rhombohedral yttrium oxyfluoride, Li_Y defect by DFT-r2SCAN => Bader charge of the Li atom in charge state 0 0.92 e, Bader charge of the Li atom in charge state -2 0.92 e